DFT results

DFT (r2SCAN) gives Hf₄AlC₂N [P6₃mc] a shear modulus of 139 GPa and a Young's modulus of 335 GPa.